DFT results

Formula	Space group	System	Theory	Result
YSc2InN4	P4mm	-0.75% biaxial strain in the (001) plane	PET-MAD-S 1.6 (machine-learned potential)	lowest optical phonon at the zone centre (negative if imaginary) 114.7 cm⁻¹
C5Si7	P3m1	-	PBE+D3(BJ)	density of states within about 0.4 eV of the Fermi level 0.179 states/eV per atom
TaHf2NbGe4	Pmmm	-	GGA-PBE	density of states within about 0.2 eV of the Fermi level 0.452 states/eV per atom
Cd3Mg3SeTe5	Cm	-	PET-OMat-S (machine-learned potential)	energy of formation -0.72 eV/atom